## Ba15Cu8MnO24 [P1]
r²SCAN+U results
shear modulus: 37 GPa
Young's modulus (Y): 98 GPa

## Ir3 Li1 [Imm2]
r2SCAN results
shear modulus: 126 GPa
Young's modulus (Y): 325 GPa

## Al4 As3 N1 [P4̄3m]
r2SCAN results
shear modulus: 56 GPa
Young's modulus (Y): 140 GPa

## As1 K1 Se2 [Cc]
r2SCAN results
shear modulus: 8 GPa
Young's modulus (Y): 19 GPa

## Rh6 Sb4 Sr1 [P6̄m2]
r2SCAN results
shear modulus: 56 GPa
Young's modulus (Y): 150 GPa

## Mg1 O6 Pb2 U1 [P2₁/c]
r2SCAN results
shear modulus: 42 GPa
Young's modulus (Y): 109 GPa

## Al1 Ca3 Fe1 O12 Si3 [Ia3̄]
r²SCAN+U results
shear modulus: 98 GPa
Young's modulus (Y): 244 GPa

## Al1 C1 Ce3 [Pm3̄m]
r2SCAN results
shear modulus: 45 GPa
Young's modulus (Y): 108 GPa